DFT results

orthorhombic AuLa3N in Cmcm, no. 63; r2SCAN+rVV10; imaginary dielectric function ε_2 (interband only) at 3 eV: 6.0; imaginary dielectric function ε_2 (interband only) at 5 eV: 7.2
SrLaAuIn in F-43m; r2SCAN; imaginary dielectric function ε_2 (interband only) at 3 eV: 5.4; imaginary dielectric function ε_2 (interband only) at 5 eV: 5.5
monoclinic Au5Ir2La4 in P2/m, no. 10; r2SCAN; imaginary dielectric function ε_2 (interband only) at 0.5 eV: 63; imaginary dielectric function ε_2 (interband only) at 0.75 eV: 36; imaginary dielectric function ε_2 (interband only) at 1 eV: 30; imaginary dielectric function ε_2 (interband only) at 1.25 eV: 25; imaginary dielectric function ε_2 (interband only) at 1.5 eV: 22; imaginary dielectric function ε_2 (interband only) at 2 eV: 16
AgZn2 in Cm; r2SCAN; imaginary dielectric function ε_2 (interband only) at 3 eV: 12; imaginary dielectric function ε_2 (interband only) at 5 eV: 2.9
tetragonal CuNiCo in P4/nmm, no. 129; r2SCAN; imaginary dielectric function ε_2 (interband only) at 3 eV: 12; imaginary dielectric function ε_2 (interband only) at 5 eV: 4.4
trigonal BiAgTlBr6 in P-31c, no. 163; r2SCAN+rVV10; imaginary dielectric function ε_2 (interband only) at 0.5 eV: 6.0; imaginary dielectric function ε_2 (interband only) at 0.75 eV: 8.3; imaginary dielectric function ε_2 (interband only) at 1 eV: 1.7; imaginary dielectric function ε_2 (interband only) at 1.25 eV: 1.6; imaginary dielectric function ε_2 (interband only) at 1.5 eV: 1.3; imaginary dielectric function ε_2 (interband only) at 2 eV: 1.0
orthorhombic GaIrYLa in Amm2, no. 38; r2SCAN; imaginary dielectric function ε_2 (interband only) at 0.5 eV: 49; imaginary dielectric function ε_2 (interband only) at 0.75 eV: 36; imaginary dielectric function ε_2 (interband only) at 1 eV: 30; imaginary dielectric function ε_2 (interband only) at 1.25 eV: 31; imaginary dielectric function ε_2 (interband only) at 1.5 eV: 21; imaginary dielectric function ε_2 (interband only) at 2 eV: 17
Hf2ZrPd3 in P4/mmm; r2SCAN; imaginary dielectric function ε_2 (interband only) at 0.5 eV: 84; imaginary dielectric function ε_2 (interband only) at 0.75 eV: 64; imaginary dielectric function ε_2 (interband only) at 1 eV: 35; imaginary dielectric function ε_2 (interband only) at 1.25 eV: 23; imaginary dielectric function ε_2 (interband only) at 1.5 eV: 15; imaginary dielectric function ε_2 (interband only) at 2 eV: 11
monoclinic InRh2La6 in C2/m, no. 12; r2SCAN; imaginary dielectric function ε_2 (interband only) at 3 eV: 12; imaginary dielectric function ε_2 (interband only) at 5 eV: 7.3
cubic GaIrRuFe in F-43m, no. 216; r2SCAN; imaginary dielectric function ε_2 (interband only) at 3 eV: 21; imaginary dielectric function ε_2 (interband only) at 5 eV: 8.2
rhombohedral Cu4MgSc2Y in R-3m, no. 166; r2SCAN; imaginary dielectric function ε_2 (interband only) at 0.5 eV: 102; imaginary dielectric function ε_2 (interband only) at 0.75 eV: 68; imaginary dielectric function ε_2 (interband only) at 1 eV: 38; imaginary dielectric function ε_2 (interband only) at 1.25 eV: 21; imaginary dielectric function ε_2 (interband only) at 1.5 eV: 11; imaginary dielectric function ε_2 (interband only) at 2 eV: 9.7
monoclinic Ir2Mg3Ca2 in C2/m, no. 12; r2SCAN; imaginary dielectric function ε_2 (interband only) at 0.5 eV: 60; imaginary dielectric function ε_2 (interband only) at 0.75 eV: 54; imaginary dielectric function ε_2 (interband only) at 1 eV: 34; imaginary dielectric function ε_2 (interband only) at 1.25 eV: 22; imaginary dielectric function ε_2 (interband only) at 1.5 eV: 22; imaginary dielectric function ε_2 (interband only) at 2 eV: 13
monoclinic CoCuKSe3 in P21/m, no. 11; r2SCAN; imaginary dielectric function ε_2 (interband only) at 0.5 eV: 15; imaginary dielectric function ε_2 (interband only) at 0.75 eV: 9.9; imaginary dielectric function ε_2 (interband only) at 1 eV: 4.0; imaginary dielectric function ε_2 (interband only) at 1.25 eV: 5.7; imaginary dielectric function ε_2 (interband only) at 1.5 eV: 5.8; imaginary dielectric function ε_2 (interband only) at 2 eV: 12
orthorhombic InRuLa2 in Amm2, no. 38; r2SCAN; imaginary dielectric function ε_2 (interband only) at 3 eV: 12; imaginary dielectric function ε_2 (interband only) at 5 eV: 5.3
monoclinic CoPaLi2H8 in P2/m, no. 10; r2SCAN; imaginary dielectric function ε_2 (interband only) at 3 eV: 1.8; imaginary dielectric function ε_2 (interband only) at 5 eV: 5.8
orthorhombic Ga2Zn2Hf in Cmcm, no. 63; r2SCAN; imaginary dielectric function ε_2 (interband only) at 0.5 eV: 36; imaginary dielectric function ε_2 (interband only) at 0.75 eV: 40; imaginary dielectric function ε_2 (interband only) at 1 eV: 38; imaginary dielectric function ε_2 (interband only) at 1.25 eV: 30; imaginary dielectric function ε_2 (interband only) at 1.5 eV: 27; imaginary dielectric function ε_2 (interband only) at 2 eV: 23